At the LDA level, As substituting for Ir in Nb3Ir (Pm-3n) (1 in 8) (remark: doubtful: it includes the strain energy of another functional's geometry) shows a substitutional energy of 0.3 eV.
At the r2SCAN level, a neutral Sc vacancy (site 1 of 3) in InSc3Y2N6 (Pm) (24-atom supercell, elemental reference states) shows a formation energy E_f of 9.5 eV.
According to SevenNet-0 (machine-learned potential), substitutional Au on the Mg site in MgCa3O4 (Pmmm) (1/4 substitution) has a substitutional energy of 4.9 eV.
According to r2SCAN, a neutral S vacancy (site 2 of 5) in Sn2W2S7Se (Cm) (36-atom supercell, elemental reference states) has a formation energy E_f of 1.2 eV.
At the HSE06+D3(BJ) level, a neutral Zr-on-Hf antisite defect in Zr2HfS4Se2 (P-3m1) (63-atom supercell, elemental reference states) (remark: doubtful: it includes the strain energy of another functional's geometry) shows a formation energy E_f of 0.0 eV.
At the PBEsol level, substitutional As on the Te site (site 1 of 3) in AlBa2Te4 (P2_1/m) (1/16 substitution) (remark: doubtful) shows a substitutional energy of 1.8 eV.
According to MS-PBEl, the (100) surface of CaMgGe (Pnma) (14.8 Å film) has a valence band maximum below the vacuum level of 2.0 eV.
According to PBEsol, an In2MgAs2(0001) slab (P6_3/mmc) (8.6-Å-thick slab) has an E_vac − EF of 4.0 eV.